DFT results

We ran DFT (PBEsol) on MnHgSSe (P3m1) and found that its largest single-site spin moment (m_max) is 4.033 Bohr magnetons.
When the yttrium scandium nitride YSc2N3 (C2/m, #12) (uniaxial strain ∥ [010]: +1.5%, transverse dimensions constant) is calculated with DFT (PBE), the DOS within ~0.4 eV of EF is 0.038 states/eV per atom.